We ran HSE06-D3(BJ)//r2SCAN+rVV10 on the reaction Hf* + 4 F* + 3 CH4(g) → Hf vacancy + HfF(CH3)3(g) + 3 HF(g) at a top Hf atom (originally bonded to 6 F) on HfF₄(100) surface (1.52 nm² cell) (remark: r2SCAN+rVV10 missed its lab check on which materials etch) and found that its overall reaction energy per atom removed is 10.08 eV.
When the reaction Si-OH + HCl → Si-Cl + H2O of one molecule with one Si-OH bond in amorphous SiO₂ with one OH group per six Si atoms (Si₃₆O₇₅H₆ model) (at one 1.62 Å bond picked for a low transition state, with the attacked Si bonded to 4 O, and the leaving O to 1 H and 1 Si at an angle of 118° to the bond) is calculated with rev-vdW-DF2 on r2SCAN+rVV10 geometries (remark: not checked against measurements; the glass is a bond-switching model), the energy of the molecule beside the bond before it reacts (relative to the free gas and the empty glass) is -0.52 eV.
We ran PBEsol (partly with r2SCAN force constants) + T-matrix and Boltzmann transport on a vacant O lattice site in baddeleyite-type hafnium dioxide (fourfold O site, neutral, averaged over directions) (remark: the same calculation in r2SCAN missed its lab check; the host's anharmonic force constants fit less well than usual; a lower structure may have been missed; this charge state may not be the stable one) and found that its lattice thermal conductivity at 300 K (1e17 defects/cm³) is 13.1 W/(m K), its lattice thermal conductivity at 300 K (1e18 defects/cm³) is 13.1 W/(m K), its lattice thermal conductivity at 300 K (1e19 defects/cm³) is 13.1 W/(m K), its lattice thermal conductivity at 300 K (1e20 defects/cm³) is 12.4 W/(m K) and its lattice thermal conductivity at 300 K (1e21 defects/cm³) is 9.02 W/(m K).
We ran r2SCAN+rVV10 on the etch step (*Si)2(*SiH)GeH + H(g) → (*Si)(*SiH)GeH2 + *Si• (H• breaking the Ge-Si back bond, from the Ge side; Ge in place of the reacting Si atom) on Si(100)(2×1)-H, one H atop each dimer atom (1.18 nm² cell) (remark: this method missed its lab check on barriers; no saddle was found; semilocal DFT tends to lower or remove radicals' barriers) and found that its activation barrier (from the start of the path) is 0.00 eV.
When the reaction Ir(acac)(CO)* → Ir(acac)* + CO* on Al/Ir-terminated IrAl(110) (acac: acetylacetonate) is calculated with harmonic transition-state theory on RPBE//rev-vdW-DF2 (remark: the barrier may be far too high, as the path may not begin at the reactant's lowest pose), the log10 of the forward rate constant in s⁻¹ (200 °C) is 13.0, the log10 of the forward rate constant in s⁻¹ (300 °C) is 13.1, the log10 of the forward rate constant in s⁻¹ (400 °C) is 13.1 and the log10 of the backward rate constant in s⁻¹ (300 °C, per site at unit coverages) is 12.5.
When the reaction O-H* + HfCp(NMe2)3 → O-Hf(C5H5)(NMe2)2* + HNMe2 (HfCp(NMe2)3 = (cyclopentadienyl)tris(dimethylamido)hafnium) at a full inhibitor layer of butyltrihydroxysilane (bound by Si(nBu)(OH)3 + H* → SiC4H11O2* + H2O; 2.8 per nm²) on amorphous SiO₂ film surface with an areal OH density of 4.1/nm² (1.45 nm² cell) is calculated with rev-vdW-DF2//r2SCAN+rVV10 (remark: not checked against measurements; one patch of a glass that a learned potential made; the separated products may be too high; the slab has a lower form), the reaction energy (from the separated reactants to the separated products) is 0.03 eV.
When the aqueous cleavage of the Ge-H bond of GeH(GeH3)2-H (a cluster model of germanium) by F⁻ (6 further explicit waters, etchant at 1 mol/L, direct path with no adduct) is calculated with PBE0-D3(BJ)/SMD//B3LYP-D4 (remark: this method missed its lab check; ωB97M-V's barriers for Ge and SiGe are far above those from measured etch rates), the Gibbs energy barrier at 25 °C (largest rise from the reactants or any minimum reached first) is 154.1 kJ/mol and the log10 of the Eyring rate per bond in s⁻¹ (25 °C, 1 mol/L of etchant) is -14.2.
We ran RPBE//r2SCAN+rVV10 on an inhibitor layer of CF3C2H4SH (bound by CF3C2H4SH → C3H4SF3* + ½ H2) on clean W(110) surface (1.48 nm² cell) (remark: r2SCAN+rVV10 missed its lab check on layers' densities and losses; its electronic state is in doubt) and found that its reaction energy per added molecule (from 0 to 0.7 per nm²) is -1.63 eV, its reaction energy per added molecule (from 0.7 to 1.3 per nm²) is -1.48 eV, its reaction energy per added molecule (from 1.3 to 2 per nm²) is -1.57 eV, its reaction energy per added molecule (from 2 to 2.7 per nm²) is -1.40 eV, its reaction energy per added molecule (from 2.7 to 3.4 per nm²) is -1.19 eV and its reaction energy per added molecule (from 3.4 to 4 per nm²) is -0.78 eV.
When substitutional Y on the Si site in 4H-carborundum [P6₃mc] (4H polytype, quasi-cubic (k) Si site, charge -1, no free-carrier scattering, 1e20 defects/cm³, averaged over directions) is calculated with PBEsol (partly with r2SCAN force constants) + T-matrix and Boltzmann transport (remark: the same calculation in r2SCAN missed its lab check on dopants that give free carriers; from a small supercell, whose images affect the defect strongly), the lattice thermal conductivity at 300 K (with only the defect's mass change) is 192 W/(m K).
We ran DFT-HSE06 on an In vacancy in indium gallium zinc oxide [P2/m] (Ga and Zn ordered in rows, charge -2, spin 1/2, on the In site with 6 O at a mean 2.19 Å, about Cs symmetry, nucleus: Zn with 5 O at 1.96 to 2.21 Å, 2.02 Å from the atom with the most spin) (remark: the isotropic part lacks core polarization) and found that its isotropic ⁶⁷Zn hyperfine coupling a is -17.3 MHz and its axial ⁶⁷Zn hyperfine coupling b (A∥ = a + 2b) is 1.92 MHz.
We ran vdW-DF2 on COS adsorbed on the bare (0001) facet of Co (coverage 1.19 per nm², intact) (remark: the same calculation in r2SCAN+rVV10 missed its lab check; at best metastable, as a reacted form is lower in r2SCAN+rVV10) and found that its adsorption energy (negative if bound) is -0.23 eV.
We ran optB88-vdW//r2SCAN+rVV10 on the reaction HBpin → C6H12BO2* + H* (by C-H scission, on the surface's metal atoms; HBpin = pinacolborane) on bare TiN(100) surface (1.16 nm² cell) (remark: r2SCAN+rVV10 missed its lab check on barriers) and found that its activation barrier (from the adsorbed state) is 2.11 eV and its transition-state energy (relative to the separated reactants) is 0.52 eV.
We ran RPBE on rescaled rev-vdW-DF2 geometries on a substitutional iodine impurity on a host site 0.7 Å below the stepped (211) face of rhodium (I relaxes off the site) (remark: the same calculation in rev-vdW-DF2 missed its lab check on pure metals; metastable, as the impurity lies lower away from the site) and found that its substitution energy (I taken from gaseous HI minus ½ H2, Rh returned to solid Rh) is -0.66 eV and its segregation energy (from the like site 4.5 Å deep, negative if this site is favored) is -3.58 eV.
When an O atom (bonded to 1 In, 1 Ga and 1 Zn; 3.68 Å from the defect) at interstitial H (charge -1; as a hydroxyl; nearest metals In at 2.3 Å, Zn at 2.5 Å, In at 2.6 Å, Zn at 2.8 Å and In at 2.9 Å) in amorphous indium gallium zinc oxide with an atomic ratio of In:Ga:Zn = 4:2:3 is calculated with HSE06 on r2SCAN geometries (remark: such values missed their lab check; a learned potential made the glass; metals trap two of the electrons, and in HSE06 such forms are almost never as stable as charge +1; includes a lasting rearrangement of the glass), the quadrupole coupling C_Q of ¹⁷O is 5.83 MHz.
We ran r2SCAN+rVV10 on the reaction Si-H + HF → Si-F + H2 of one molecule with one Si-H bond in amorphous H₁₂Si₁₀₈ (a-Si:H, 10 at.% H) (at one 1.5 Å bond picked as typical, with the attacked Si bonded to H at 1.50, Si at 2.30, Si at 2.30 and Si at 2.36 Å, and the leaving H to 1 Si, before the molecule comes) (remark: a learned potential made the glass) and found that its Bader charge of the attacked Si is 0.63 e and its Bader charge of the leaving H is -0.63 e.
We ran DFT-HSE06 on a single O vacancy in the near-interface region of an amorphous Al₂O₃/(2̄01)-oriented β-Ga₂O₃ structure (1.1 Å into the β-Ga2O3 from interface 1, total charge +1, reaction: H in the O vacancy → the vacancy + H on a nearby anion) (remark: one path at one site in one model; not checked against measurements) and found that its forward barrier is 1.53 eV.
We ran DFT-r2SCAN on wurtzite Al0.67Sc0.33N with Ca on 6.25% of the cation sites and compensating vacancies on 2.08% of the N sites (stress-free, one quasi-random Al29Sc16Ca3N47 cell) (remark: not checked against measurements) and found that its lattice constant a is 3.320 Å and its lattice constant c is 4.986 Å.
We ran rev-vdW-DF2 on CH3CH2CHC adsorbed on Al/Ni-terminated NiAl(110) (remark: this method missed its lab check) and found that its formation energy (against CH4(g) and H2(g)) is 3.65 eV.
When interstitial C at the coincidence interface of Al-terminated θ-CuAl2(001) with TiN(001) (one solute atom per 0.72 nm², matched at 1:4 surface cells, rotated by 0°, TiN strained by 0.3% and 0.3%) is calculated with DFT-PBEsol (remark: the same calculation in r2SCAN missed its lab check; an idealized interface, with no sites tried inside the TiN), the Rice-Wang change in the work of separation per solute atom (negative if embrittling) (solute on the TiN fracture surface) is 0.92 eV.
We ran RPBE on Mo_5 cluster on the clean distorted cubic TaN(100) surface (lowest form found, unreacted with the surface) (remark: the same calculation in r2SCAN+rVV10 missed its lab check; rests on an intact structure that is metastable against reacting with the surface; a soft, vacancy-free slab, unlike the real crystal) and found that its binding energy per atom against isolated adatoms (positive if bound) is 1.44 eV, its energy to detach one atom as an isolated adatom is 1.76 eV, its energy per atom relative to the bulk metal is 1.60 eV, its binding energy per atom against free atoms (positive if bound) is 4.05 eV and its energy to split into adsorbed clusters of 3 and 2 atoms is 2.72 eV.
We ran r2SCAN+rVV10 on an Y adatom on suspended graphene with a double vacancy in which 4 of the edge carbons are substituted by O (where it lands, in a periodic sheet of 70 atoms) and found that its work function (on the atom's side) is 4.34 eV.
We ran one-shot HSE06 on r2SCAN+rVV10 orbitals and geometries on an isolated slab with 6 metal-atom layers built from bulk ferroelectric Pca21 Hf₀.₅Zr₀.₅O₂ in the (101) orientation (polar axis c, Hf and Zr in alternate planes, with 3 H2O taken up on each face and 1 × (H⁺ taken off on the positive face and H⁺ added on the negative face) per 37 Å² cell) (remark: not checked against measurements) and found that its surface energy (mean of both faces, relative to the crystal and free H2O at 0 K) is -0.03 J/m², its energy relative to the bulk monoclinic (P21/c) phase and free H2O at 0 K is 54.0 meV per cation, its energy of the crystal that it was cut from relative to the bulk monoclinic (P21/c) phase is 66.1 meV per cation and its energy change from the bare film (per cell, taking up H2O, negative if favorable) is -7.985 eV.
When the etch step (*N)2(*NH)Si(NH2) + HF(g) + HF(g) → (*N)(*NH)SiF(NH2) + *NH + HF(g) (HF breaking the Si-N back bond (to *N), with a second HF as the proton's relay) on amorphous Si3N4 with 4.3 NH2 and 4.3 NH per nm² (at the Si that starts bonded to N at 1.71, N at 1.71, N at 1.81 and N at 1.85 Å, whose 1.81 Å bond breaks, 1.16 nm² cell) is calculated with RPBE//r2SCAN+rVV10 (remark: not checked against measurements; one patch of a glass that a learned potential made; one site of one small amorphous model; the surface is metastable, as it has a lower form), the reaction energy (from the separated reactants to the separated products, at the best site found) is -1.76 eV.
When AlH(N(CH3)2)2 adsorbed on Al/Sc-terminated Al3Sc(111) is calculated with rev-vdW-DF2 (remark: this method missed its lab check), the adsorption energy (negative if bound) is -2.11 eV and the formation energy (against Al(s), CH4(g), NH3(g) and H2(g)) is 1.54 eV.